{"formula": "dicobalt germanide (Co2Ge)", "sg": "Pnma", "xc": "DFT-LDA", "electronic density of states near the Fermi level (within about 0.4 eV) [states/eV per atom]": 1.105, "spin polarization P close to the Fermi level [%]": -9.28, "maximum site-projected spin moment [Bohr magnetons]": 0.299}